DFT results

compound & case & method & remark & root-mean-square radius of the extra electron's orbital in the rearranged anion [Å] \\
\hline
gaseous InMe2(iPr-amd) & name: (N,N'-diisopropylacetamidinato)dimethylindium & ωB97M-V//ωB97X-D3(BJ) & the ion is at best metastable & 2.2 \\